Simulation summary

Within r²SCAN+rVV10, a single C atom on free-standing monolayer 1H-MoS2 with two S vacancies, one per face, as close together as possible (position: landing site) is found to have a harmonic wavenumber of the guest with the sheet held still (highest mode) of 723 cm-1, a harmonic wavenumber of the guest with the sheet held still (2nd highest mode) of 722 cm-1 and a harmonic wavenumber of the guest with the sheet held still (3rd highest mode) of 483 cm-1.
one Br atom on suspended graphene containing a double vacancy with its 4 rim C atoms replaced by O (position: landing site) was studied in r²SCAN+rVV10 (remark: within the noise), where its harmonic wavenumber of the guest with the sheet held still (highest mode) equals 94 cm-1, its harmonic wavenumber of the guest with the sheet held still (2nd highest mode) equals 52 cm-1 and its harmonic wavenumber of the guest with the sheet held still (3rd highest mode) equals 47 cm-1.
one F atom on suspended graphene containing a double vacancy with its 4 rim C atoms replaced by O (position: landing site) was studied in r²SCAN+rVV10, where its harmonic wavenumber of the guest with the sheet held still (highest mode) equals 538 cm-1, its harmonic wavenumber of the guest with the sheet held still (2nd highest mode) equals 275 cm-1 and its harmonic wavenumber of the guest with the sheet held still (3rd highest mode) equals 259 cm-1.
one N atom on free-standing graphene with a divacancy rebuilt as three pentagons and three heptagons (at the saddle point for passage through the sheet) was studied in r²SCAN+rVV10 (remark: bonds of the sheet break open), where its harmonic wavenumber of the guest with the sheet held still (highest mode) equals 1450 cm-1, its harmonic wavenumber of the guest with the sheet held still (2nd highest mode) equals 923 cm-1 and its harmonic wavenumber of the guest with the sheet held still (3rd highest mode) equals 260 cm-1.
one Br atom on free-standing monolayer h-BN with a six-atom hole (one ring) whose 6 rim atoms each carry one H (where it lands) was studied in r²SCAN+rVV10 (remark: within the noise), where its harmonic wavenumber of the guest with the sheet held still (2nd highest mode) equals 37 cm-1 and its harmonic wavenumber of the guest with the sheet held still (3rd highest mode) equals 19 cm-1.
Within r²SCAN+rVV10, a defect-free freestanding 1H-MoS2 monolayer with one S atom on it (position: landing site) is found to have a harmonic wavenumber of the guest with the sheet held still (highest mode) of 455 cm-1, a harmonic wavenumber of the guest with the sheet held still (2nd highest mode) of 113 cm-1 and a harmonic wavenumber of the guest with the sheet held still (3rd highest mode) of 110 cm-1.
one Se atom on free-standing monolayer 1H-MoS2 with O in place of one S of the upper face (at the transition state for passing through) was studied in r²SCAN+rVV10 (remark: bonds of the sheet break open; new bonds form within the sheet; within the noise), where its harmonic wavenumber of the guest with the sheet held still (3rd highest mode) equals 89 cm-1.
Within r²SCAN+rVV10, one C atom on free-standing monolayer 1H-WS2 with two S vacancies, one in each face and as close as they can be (at the transition state for passing through) (remark: bonds of the sheet break open) is found to have a harmonic wavenumber of the guest with the sheet held still (highest mode) of 847 cm-1, a harmonic wavenumber of the guest with the sheet held still (2nd highest mode) of 843 cm-1 and a harmonic wavenumber of the guest with the sheet held still (3rd highest mode, negative if imaginary) of -326 cm-1.
Cl (one atom) on suspended graphene containing a divacancy (position: landing site) was studied in r²SCAN+rVV10, where its harmonic wavenumber of the guest with the sheet held still (highest mode) equals 288 cm-1, its harmonic wavenumber of the guest with the sheet held still (2nd highest mode) equals 153 cm-1 and its harmonic wavenumber of the guest with the sheet held still (3rd highest mode) equals 124 cm-1.
one O atom on free-standing graphene with a six-atom hole (one ring) whose 6 rim atoms each carry one F (at the transition state for passing through) was studied in r²SCAN+rVV10, where its harmonic wavenumber of the guest with the sheet held still (highest mode) equals 1135 cm-1, its harmonic wavenumber of the guest with the sheet held still (2nd highest mode) equals 459 cm-1 and its harmonic wavenumber of the guest with the sheet held still (3rd highest mode) equals 196 cm-1.